Simulation summary

Compound; Symmetry; Case; Functional; Remark; Result
Sc2Co2Zn; Immm; -; r2SCAN+rVV10; -; atomic volume 15.3 Å3/atom
distorted perovskite strontium hafnium sulfide(100) surface; -; 3.5 Å thick film; HISS+SOC; doubtful: it includes the strain energy of another functional's geometry; specific surface energy 0.96 J/m2
Pd6Cu5Ge; -; (010) film, about 13 Å thick (on the ordered crystal's own axes), with Ni for the outermost Cu; hybrid DFT (HSE06); -; "density of states within about 0.2 eV of the Fermi energy 0.236 states/eV per atom; spin polarization around the Fermi energy 3.45 %; maximum atom-resolved spin moment 1.053 Bohr magnetons"
SrO; P63/mmc; (10-11) surface, 9.0 Å film; rMS-RPBEl; doubtful: it includes the strain energy of another functional's geometry; specific surface energy 0.88 J/m2
In1 Mg1 Rh4 Zn2; P4/mmm; Cd incorporated on the Mg sublattice, 1-in-4 replacement; r2SCAN+SOC; -; substitution energy E_sub 0.93 eV
SrGe2 (strontium digermanide); R-3m; (11-20)-oriented surface, 8.2 Å thick film; LAK; doubtful: it includes the strain energy of another functional's geometry; specific surface energy 0.70 J/m2
Ge1 Rh2 Si1 Sr1; I4mm; Pb incorporated on the Ge sublattice, 1-in-5 replacement; DFT (r2SCAN); -; substitution energy E_sub 1.26 eV
As1 P1 Sr2 Zn1(100) surface; Cmc2_1; 8.4 Å thick film; DFT-PBEsol; -; ionization energy 3.18 eV